Computed values

B2 MnNi(1 1 0) surface in Pm-3m, 8.1 Å thick film | GGA-PBEsol | mean nearest-neighbor separation: 2.432 Å | film thickness (nucleus to nucleus): 6.219 Å | shortest interatomic contact: 2.373 Å
W3ReS6Se2 in Cm, sheet, 2 layers | PBE+D3(BJ) | mean nearest-neighbor separation: 2.425 Å | thickness between the outermost atoms: 9.562 Å | average layer spacing d<sub>avg</sub>: 6.170 Å
Mg2STe in P3m1, (11-20) surface, 6.4 Å film | GGA-PBEsol | mean nearest-neighbor separation: 2.520 Å | film thickness (nucleus to nucleus): 5.048 Å | shortest interatomic contact: 2.357 Å
monoclinic ordered Zr<sub>0.5</sub>Ti<sub>0.5</sub>Si<sub>2</sub>(0 0 1) surface in C2/m, 21.7 Å thick film | r²SCAN | mean nearest-neighbor separation: 2.504 Å | film thickness (nucleus to nucleus): 19.95 Å | shortest interatomic contact: 2.330 Å
tetragonal ScLaSi(1 0 0) surface in I4/mmm, 6.5 Å thick film | GGA-PBE | mean nearest-neighbor separation: 2.918 Å | film thickness (nucleus to nucleus): 4.980 Å | shortest interatomic contact: 2.740 Å
hexagonal ordered Hf<sub>0.5</sub>Zr<sub>0.5</sub>(11-20) surface in P-6m2, 7.9 Å thick film | GGA-PBEsol | mean nearest-neighbor separation: 2.997 Å | film thickness (nucleus to nucleus): 6.089 Å | shortest interatomic contact: 2.971 Å
AlRu, (110)-oriented film, about 11 Å thick, with germanium in place of the outermost aluminum | GGA-PBE | mean nearest-neighbor separation: 2.594 Å | thickness between the outermost atoms: 8.505 Å | distance from a substituent to the closest unsubstituted atom of the slab: 2.601 Å
Al2GaPAs2 in Imm2, (100) surface, 5.9 Å film | GGA-PBEsol | mean nearest-neighbor separation: 2.399 Å | film thickness (nucleus to nucleus): 4.475 Å | shortest interatomic contact: 2.346 Å